First-principles data

According to PBEsol ΔSCF on r2SCAN+rVV10 geometries, an O atom (bonded to C; O-C 1.14 Å; one of 3 alike) of intact adsorbed Mo(CO)6 on bare (0001)-oriented β-Si₃N₄ surface (surface concentration Γ = 0.67 nm⁻²) (remark: not checked against measurements; the surface is metastable, as it has a lower form; at best metastable, as a reacted form is lower) has a shift in O 1s binding energy from O bonded to C in gaseous hexacarbonylmolybdenum of -0.96 eV.
According to RPBE at r2SCAN's lattice, the tellurium-hydrogen pair (Te_As–Hᵢ) in zinc-blende GaAs (q = 0, C3v) has a bond length r(H–Ga) at the defect centre (64-site cell, one-point Brillouin-zone sampling) of 1.629 angstrom.